Simulation summary

a mean-field microkinetic model on r2SCAN+rVV10//rev-vdW-DF2 (worse than guessing on published processes) run on thermal ALD of Mo on Mo(110) from Mo(CH2CHCH2)4, then O3, then H2, doses: 10 Pa for 2 s then 100 Pa for 10 s then 100 Pa for 10 s, with 5 s purges (remark: this model missed its lab check; the precursor already loosens a ligand as it lands; the model has no sink for the precursor's carbon, so any that stays limits growth; saturation is unsure, as dense layers rebuild the surface; self-limited growth; not yet steady) finished: net number of Mo atoms deposited per unit area per cycle at 300 °C = 0.29 atoms/nm²